## InGaZnO4 (amorphous, low density, 5.53 g/cm³), O atom (neighbours Ga at 1.83 Å (which has 4 O), Zn at 1.98 Å (4 O), Zn at 1.99 Å (4 O), In at 2.35 Å (6 O); 3.59 Å from the defect) at an O vacancy holding one H (charge 0; as H on metal; the missing O was bonded to 1 Ga and 2 Zn; nearest metals Zn at 1.6 Å, Zn at 1.8 Å, Ga at 2.2 Å, Zn at 3.3 Å and Ga at 3.3 Å)
r2SCAN results
remark: a learned potential made the glass; this form is never the stable one in HSE06
net s spin on the atom (in its PAW sphere): 0.005 electrons
net p spin on the atom (in its PAW sphere): 0.039 electrons

## amorphous ternary oxide containing indium and gallium in a mole ratio of 1 to 2, In atom (neighbours O at 2.02, 2.10, 2.10 and 2.55 Å; H at 1.84 Å; nearest metal Ga at 2.99 Å; 1.84 Å from the defect) at an O vacancy holding one H (charge 0; as H on metal; the missing O was bonded to 2 In and 2 Ga; nearest metals Ga at 1.8 Å, In at 2.0 Å, In at 2.3 Å, Ga at 2.5 Å and Ga at 3.7 Å)
r2SCAN results
remark: a learned potential made the glass; it may ionize in a larger cell; this form is never the stable one in HSE06
net s spin on the atom (in its PAW sphere): 0.008 electrons
net p spin on the atom (in its PAW sphere): 0.016 electrons
net d spin on the atom (in its PAW sphere): 0.004 electrons

## amorphous In-Ga-Zn oxide (In:Ga:Zn = 1:2:1), H atom (no metal; nearest O at 2.44 and 2.65 Å; H at 0.748 Å) at an O vacancy with two H 2.4 and 2.7 Å away (charge +1; as H2; the missing O was bonded to 1 In, 1 Ga and 1 Zn; the metals nearest to the vacant site are Ga at 2.0 Å, Zn at 2.0 Å, In at 2.9 Å, Ga at 3.1 Å and Ga at 3.2 Å)
r2SCAN results
remark: a learned potential made the glass; this form is never the stable one in HSE06
net s spin on the atom (in its PAW sphere): 0.011 electrons